Computed values

* VWN2 [P63/mmc, no. 194]: AM05 (remark: doubtful: it includes the strain energy of another functional's geometry) enthalpy of formation -0.84 eV per atom
* α-germanium(IV) nitride, (0001) in-plane biaxial strain of -1%: GGA-PBEsol (remark: doubtful) reciprocal of the direction-averaged inverse hole effective mass 1.394 m_0
* Cu2FeGeS4 [Fmm2], +3% shear strain between [010] and [001]: SevenNet-l3i5 (machine-learned potential) strain-induced change in total energy 1.666 meV per atom, stress in shear 0.953 GPa
* hexagonal YAlO3 [P63/mmc], -2.4% uniaxial strain along [1-100]: r²SCAN computed E_gap 4.43 eV
* W2CSi [P-6m2, no. 187]: GGA-PBE DOS within ~0.2 eV of EF 0.324 states/eV per atom, Fermi velocity averaged over the Fermi surface 4.865 10⁵ m/s
* Sn3S5Se [P3m1, no. 156], [0001] axis strained uniaxially by +3%: optB88-vdW reciprocal of the direction-averaged inverse hole effective mass 0.516 m_0
* ferroelectric orthorhombic hafnia: r²SCAN energy difference ΔE with respect to the fluorite structure -61.36 meV per atom
* HfZrO4 (HZO) [P-4m2, no. 115], +2.4% biaxial strain in (100), no Poisson relaxation: PET-MAD-S 1.6 (machine-learned potential) strain-induced change in total energy 15.35 meV per atom, direction-averaged in-plane stress σip (positive for tension) 8.380 GPa
* VTaNbO6 [C2/m, no. 12]: GGA-PBEsol (remark: doubtful) maximum local spin moment 1.438 μ_B
* TiPt2Se6 [P-3m1]: HSE computed E_gap 0.00 eV
* CaZnPF [P-6m2, no. 187], at 6 GPa: GGA-PBEsol a-axis length 4.714 Å, cell length c 4.310 Å, crystallographic density Dx 3.112 g/cm3, mean NN distance 2.155 Å, average P-site bond length (2 nearest neighbors) 2.155 Å
* LuScInN3 [Imm2, no. 44]: PET-OMAD-S (machine-learned potential) bulk modulus K 195 GPa